Relaxed structures from a DFT study of cyclo[CH2CH2CHCHCH2CHCHCH] adsorbed on Al/Cu-terminated θ-CuAl2(101)

They can include metastable forms and reference structures, such as a clean host or a free molecule. Learned potentials proposed many of the starting structures, and made any amorphous part.

A slab (Al48C8Cu24H11), relaxed in rev-vdW-DF2 with the first 30 atoms held:
91
Lattice="12.0884 0 0 -3.0221 11.6434 0 0 0 25" pbc="T T F"
Al 3.979 2.763 6
Al 10.023 2.763 6
Al 0.957 6.644 6
Al 7.001 6.644 6
Al -2.065 10.525 6
Al 3.979 10.525 6
Cu 0 1.254 6.348
Cu 6.044 1.254 6.348
Cu 3.022 5.135 6.348
Cu 9.066 5.135 6.348
Cu 0 9.016 6.348
Cu 6.044 9.016 6.348
Al 0.957 3.626 6.696
Al 7.001 3.626 6.696
Al 3.979 7.507 6.696
Al 10.023 7.507 6.696
Al 0.957 11.388 6.696
Al 7.001 11.388 6.696
Al 2.065 1.235 7.896
Al 8.11 1.235 7.896
Al -0.957 5.116 7.896
Al 5.088 5.116 7.896
Al 2.065 8.997 7.896
Al 8.11 8.997 7.896
Cu 3.022 3.607 8.244
Cu 9.066 3.607 8.244
Cu 0 7.488 8.244
Cu 6.044 7.488 8.244
Cu 3.022 11.369 8.244
Cu 9.066 11.369 8.244
Al 5.072 2.087 8.593
Al 11.115 2.079 8.591
Al 2.068 5.982 8.598
Al 8.109 5.962 8.584
Al -0.967 9.835 8.615
Al 5.042 9.835 8.595
Al 0.958 3.582 9.747
Al 0.941 11.347 9.731
Al 7.01 11.323 9.747
Al 7.027 3.556 9.752
Al 10.039 7.447 9.764
Al 3.995 7.458 9.827
Cu 9.058 2.037 10.142
Cu 2.992 2.067 10.112
Cu -0.008 5.939 10.148
Cu 6.055 5.902 10.119
Cu 9.059 9.809 10.147
Cu 2.99 9.809 10.233
Al 0.932 0.529 10.487
Al 7.016 0.511 10.487
Al 4.024 4.368 10.465
Al 10.026 4.376 10.501
Al 7.057 8.221 10.498
Al 0.992 8.282 10.579
Al 5.118 9.768 11.541
Al 2.066 5.843 11.579
Al -0.944 9.822 11.646
Al 5 2.033 11.658
Al 11.079 2.012 11.672
Al 8.065 5.873 11.656
Cu 9.105 0.423 12.034
Cu 2.97 0.486 11.976
Cu 0.022 4.322 12.027
Cu 6.105 4.261 12.024
Cu 9.115 8.205 12.04
Cu 3.087 8.145 12.178
Al 1.661 2.554 12.343
Al 4.771 6.315 12.316
Al -1.387 6.373 12.329
Al 7.751 10.306 12.342
Al 2.034 10.903 12.288
Al 7.746 2.505 12.358
H 0.487 8.652 14.124
C 2.578 10.617 14.221
H 0.729 6.92 14.297
H 4.285 9.236 14.331
C 3.189 9.268 14.281
C 2.538 8.061 14.419
H 3.372 11.364 14.39
H 3.16 7.193 14.664
C 1.069 7.901 14.678
H 0.437 10.523 14.76
H 4.284 0.346 15.229
C 1.385 10.896 15.177
C 0.745 7.949 16.189
H -0.355 7.914 16.311
H 1.114 7.014 16.645
C 1.6 10.343 16.56
C 1.32 9.1 16.976
H 2.05 11.029 17.286
H 1.533 8.869 18.025

A slab (Al48C8Cu24H11), relaxed in rev-vdW-DF2 with the first 30 atoms held:
91
Lattice="12.0884 0 0 -3.0221 11.6434 0 0 0 25" pbc="T T F"
Al 3.979 2.763 6
Al 10.023 2.763 6
Al 0.957 6.644 6
Al 7.001 6.644 6
Al -2.065 10.525 6
Al 3.979 10.525 6
Cu 0 1.254 6.348
Cu 6.044 1.254 6.348
Cu 3.022 5.135 6.348
Cu 9.066 5.135 6.348
Cu 0 9.016 6.348
Cu 6.044 9.016 6.348
Al 0.957 3.626 6.696
Al 7.001 3.626 6.696
Al 3.979 7.507 6.696
Al 10.023 7.507 6.696
Al 0.957 11.388 6.696
Al 7.001 11.388 6.696
Al 2.065 1.235 7.896
Al 8.11 1.235 7.896
Al -0.957 5.116 7.896
Al 5.088 5.116 7.896
Al 2.065 8.997 7.896
Al 8.11 8.997 7.896
Cu 3.022 3.607 8.244
Cu 9.066 3.607 8.244
Cu 0 7.488 8.244
Cu 6.044 7.488 8.244
Cu 3.022 11.369 8.244
Cu 9.066 11.369 8.244
Al 5.067 2.076 8.591
Al 11.114 2.09 8.586
Al 2.058 5.956 8.584
Al 8.115 5.979 8.6
Al -1.012 9.827 8.585
Al 5.092 9.848 8.621
Al 7 3.583 9.745
Al 0.959 11.317 9.742
Al 0.981 3.552 9.752
Al 3.994 7.445 9.755
Al 10.044 7.451 9.828
Al 7.018 11.369 9.752
Cu 3.004 2.028 10.138
Cu 9.03 2.065 10.112
Cu 0.004 5.895 10.118
Cu 6.037 5.937 10.147
Cu 3.008 9.806 10.139
Cu 9.018 9.799 10.241
Al 0.945 0.485 10.506
Al 6.956 0.541 10.478
Al 10.068 4.349 10.467
Al 3.977 4.366 10.493
Al 1.01 8.209 10.493
Al 7.035 8.262 10.594
Al -0.924 9.756 11.5
Al 8.106 5.829 11.591
Al 5.056 9.819 11.621
Al 5.017 2.013 11.675
Al 11.042 1.98 11.658
Al 2.006 5.858 11.652
Cu 3.056 0.41 12.027
Cu 8.979 0.498 11.978
Cu 0.052 4.242 12.023
Cu 6.056 4.315 12.026
Cu 3.062 8.19 12.027
Cu 9.147 8.128 12.186
Al 1.667 2.467 12.345
Al 7.698 2.562 12.346
Al -1.296 6.272 12.321
Al 4.628 6.339 12.316
Al 1.685 10.276 12.338
Al 7.714 10.538 12.361
H -2.419 11.213 13.63
C 8.834 10.603 14.035
H 5.342 8.478 14.219
H -1.614 9.14 14.27
C 9.377 9.227 14.257
H 6.994 6.83 14.439
C 8.728 8.056 14.572
H 9.388 7.204 14.775
C 6.221 8.794 14.791
H 10.842 0.645 14.924
C 7.301 7.758 14.957
H 5.345 10.659 15.188
C 8.312 11.361 15.267
C 6.206 10.005 15.365
H 0.101 0.031 15.893
H 7.346 7.46 16.027
C 7.343 10.561 16.157
H 7.901 9.744 16.646
H 6.971 11.221 16.956

A slab (Al48C8Cu24H11), relaxed in rev-vdW-DF2 with the first 30 atoms held:
91
Lattice="12.0884 0 0 -3.0221 11.6434 0 0 0 25" pbc="T T F"
Al 3.979 2.763 6
Al 10.023 2.763 6
Al 0.957 6.644 6
Al 7.001 6.644 6
Al -2.065 10.525 6
Al 3.979 10.525 6
Cu 0 1.254 6.348
Cu 6.044 1.254 6.348
Cu 3.022 5.135 6.348
Cu 9.066 5.135 6.348
Cu 0 9.016 6.348
Cu 6.044 9.016 6.348
Al 0.957 3.626 6.696
Al 7.001 3.626 6.696
Al 3.979 7.507 6.696
Al 10.023 7.507 6.696
Al 0.957 11.388 6.696
Al 7.001 11.388 6.696
Al 2.065 1.235 7.896
Al 8.11 1.235 7.896
Al -0.957 5.116 7.896
Al 5.088 5.116 7.896
Al 2.065 8.997 7.896
Al 8.11 8.997 7.896
Cu 3.022 3.607 8.244
Cu 9.066 3.607 8.244
Cu 0 7.488 8.244
Cu 6.044 7.488 8.244
Cu 3.022 11.369 8.244
Cu 9.066 11.369 8.244
Al 5.057 2.078 8.574
Al 11.095 2.069 8.575
Al 2.035 5.956 8.569
Al 8.084 5.966 8.588
Al 5.06 9.833 8.591
Al -0.94 9.874 8.6
Al 0.923 3.586 9.681
Al 7.014 3.57 9.742
Al 4.005 7.415 9.706
Al 10.032 7.445 9.748
Al 7.005 11.326 9.751
Al 0.97 11.375 9.839
Cu 9.054 2.038 10.141
Cu -0.028 5.91 10.144
Cu 6.033 5.918 10.14
Cu 9.032 9.804 10.126
Cu 2.988 2.048 10.171
Cu 3.009 9.79 10.167
Al 0.951 0.515 10.508
Al 7.039 0.459 10.512
Al 3.983 4.388 10.492
Al 9.998 4.384 10.504
Al 1.006 8.162 10.484
Al 7.009 8.247 10.501
Al 5.114 2.042 11.488
Al -0.999 9.742 11.493
Al 5.057 9.733 11.636
Al 11.081 2.011 11.658
Al 2 5.799 11.685
Al 8.05 5.892 11.664
Cu 3.099 8.072 11.944
Cu 9.096 0.418 12.033
Cu -0.064 4.334 12.044
Cu 6.09 4.302 12.024
Cu 9.087 8.199 12.021
Cu 2.973 0.516 12.165
Al 1.671 2.712 12.206
Al 1.637 10.151 12.219
Al 7.747 2.534 12.322
Al -1.386 6.409 12.347
Al 7.703 10.268 12.337
Al 4.707 6.335 12.37
H 5.009 1.874 14.237
C 1.509 10.429 14.233
H 6.124 0.291 14.322
H -0.662 10.592 14.298
C 0.247 11.207 14.275
C 3.055 0.927 14.412
H 3.679 2.973 14.518
H 2.014 1.201 14.627
H 1.319 9.428 14.654
C 4.069 1.977 14.796
H 3.584 10.317 14.776
C 2.763 11.046 14.876
C 4.358 1.987 16.307
C 2.55 11.344 16.341
H 5.007 2.856 16.529
H 3.414 2.195 16.843
C 4.972 0.755 16.913
H 2.905 10.561 17.02
H 4.921 0.743 18.007

A slab (Al48C8Cu24H11), relaxed in rev-vdW-DF2 with the first 30 atoms held:
91
Lattice="12.0884 0 0 -3.0221 11.6434 0 0 0 25" pbc="T T F"
Al 3.979 2.763 6
Al 10.023 2.763 6
Al 0.957 6.644 6
Al 7.001 6.644 6
Al -2.065 10.525 6
Al 3.979 10.525 6
Cu 0 1.254 6.348
Cu 6.044 1.254 6.348
Cu 3.022 5.135 6.348
Cu 9.066 5.135 6.348
Cu 0 9.016 6.348
Cu 6.044 9.016 6.348
Al 0.957 3.626 6.696
Al 7.001 3.626 6.696
Al 3.979 7.507 6.696
Al 10.023 7.507 6.696
Al 0.957 11.388 6.696
Al 7.001 11.388 6.696
Al 2.065 1.235 7.896
Al 8.11 1.235 7.896
Al -0.957 5.116 7.896
Al 5.088 5.116 7.896
Al 2.065 8.997 7.896
Al 8.11 8.997 7.896
Cu 3.022 3.607 8.244
Cu 9.066 3.607 8.244
Cu 0 7.488 8.244
Cu 6.044 7.488 8.244
Cu 3.022 11.369 8.244
Cu 9.066 11.369 8.244
Al 5.074 2.089 8.59
Al 11.108 2.073 8.591
Al 2.067 5.976 8.597
Al 8.103 5.955 8.583
Al -0.959 9.843 8.622
Al 5.036 9.828 8.592
Al 0.95 3.584 9.742
Al 7.006 11.315 9.749
Al 0.96 11.37 9.725
Al 7.03 3.552 9.755
Al 4 7.444 9.825
Al 10.033 7.444 9.758
Cu 9.047 2.027 10.14
Cu 2.983 2.069 10.107
Cu 6.054 5.895 10.115
Cu 9.057 9.803 10.144
Cu -0.012 5.942 10.155
Cu 2.983 9.792 10.234
Al 0.904 0.537 10.48
Al 6.991 0.479 10.512
Al 4.037 4.345 10.464
Al 10.016 4.37 10.495
Al 7.05 8.216 10.495
Al 0.996 8.261 10.572
Al 5.114 9.754 11.534
Al 2.072 5.817 11.569
Al 4.998 1.98 11.655
Al 11.058 2.014 11.676
Al 8.049 5.862 11.654
Al -0.99 9.807 11.652
Cu 9.097 0.409 12.034
Cu 2.925 0.501 11.963
Cu 6.101 4.237 12.023
Cu 0.004 4.319 12.023
Cu 9.102 8.193 12.038
Cu 3.122 8.109 12.178
Al 1.648 2.57 12.337
Al 4.776 6.278 12.318
Al -1.42 6.35 12.326
Al 7.736 10.284 12.342
Al 1.703 10.574 12.274
Al 7.712 2.462 12.351
H 0.515 8.031 13.739
H 3.368 11.228 13.964
C 2.537 10.511 14.112
C 3.158 9.164 14.27
H 4.252 9.153 14.37
C 2.546 7.947 14.459
H 0.944 6.563 14.617
C 1.078 7.657 14.615
H 3.212 7.121 14.728
H -0.46 11.53 14.977
H 4.816 0.478 15.328
C 0.206 10.71 15.265
C 1.678 11.027 15.3
H -1.432 9.421 15.469
C -0.345 9.523 15.552
C 0.424 8.275 15.889
H 2.121 10.642 16.239
H -0.255 7.533 16.334
H 1.208 8.481 16.636

A slab (Al48C8Cu24H11), relaxed in rev-vdW-DF2 with the first 30 atoms held:
91
Lattice="12.0884 0 0 -3.0221 11.6434 0 0 0 25" pbc="T T F"
Al 3.979 2.763 6
Al 10.023 2.763 6
Al 0.957 6.644 6
Al 7.001 6.644 6
Al -2.065 10.525 6
Al 3.979 10.525 6
Cu 0 1.254 6.348
Cu 6.044 1.254 6.348
Cu 3.022 5.135 6.348
Cu 9.066 5.135 6.348
Cu 0 9.016 6.348
Cu 6.044 9.016 6.348
Al 0.957 3.626 6.696
Al 7.001 3.626 6.696
Al 3.979 7.507 6.696
Al 10.023 7.507 6.696
Al 0.957 11.388 6.696
Al 7.001 11.388 6.696
Al 2.065 1.235 7.896
Al 8.11 1.235 7.896
Al -0.957 5.116 7.896
Al 5.088 5.116 7.896
Al 2.065 8.997 7.896
Al 8.11 8.997 7.896
Cu 3.022 3.607 8.244
Cu 9.066 3.607 8.244
Cu 0 7.488 8.244
Cu 6.044 7.488 8.244
Cu 3.022 11.369 8.244
Cu 9.066 11.369 8.244
Al 5.093 2.1 8.592
Al 11.129 2.083 8.587
Al 2.055 5.952 8.613
Al 8.064 5.953 8.598
Al -0.97 9.844 8.591
Al 5.073 9.849 8.592
Al 10.034 7.444 9.743
Al 3.959 7.463 9.722
Al 0.962 11.343 9.749
Al 0.975 3.563 9.769
Al 7.019 3.57 9.819
Al 7.025 11.32 9.753
Cu 9.078 2.021 10.124
Cu 3.014 2.052 10.139
Cu -0.006 5.924 10.146
Cu 2.993 9.825 10.11
Cu 9.062 9.804 10.136
Cu 6.015 5.921 10.233
Al 0.963 0.506 10.505
Al 7.052 0.468 10.454
Al 10.072 4.341 10.508
Al 0.924 8.29 10.484
Al 7.018 8.277 10.495
Al 4.025 4.386 10.574
Al 8.143 5.904 11.543
Al 5.081 1.947 11.57
Al 2.071 5.928 11.645
Al 11.094 1.996 11.663
Al -1.008 9.781 11.672
Al 5.007 9.786 11.662
Cu 3.044 0.442 12.03
Cu 9.128 0.378 12.031
Cu 0.045 4.321 12.043
Cu 2.957 8.245 11.963
Cu 9.115 8.197 12.029
Cu 6.146 4.264 12.178
Al 7.746 2.385 12.293
Al 1.674 2.522 12.345
Al -1.31 6.429 12.339
Al 5.016 6.973 12.259
Al 1.66 10.313 12.343
Al 7.775 10.296 12.346
H 4.263 4.703 14.152
C 5.256 5.159 14.264
C 5.251 6.627 14.261
C 6.305 4.278 14.444
H 8.106 5.49 14.4
H 7.338 7.301 14.43
H 6.017 3.235 14.607
H 4.268 6.976 14.622
H 6.123 8.518 14.709
H 8.362 3.811 14.819
C 6.36 7.457 14.91
C 7.673 4.658 14.975
C 6.478 7.31 16.437
C 7.623 4.987 16.452
H 7.044 8.18 16.821
H 5.469 7.422 16.879
C 7.111 6.082 17.028
H 8.037 4.222 17.116
H 7.165 6.118 18.122
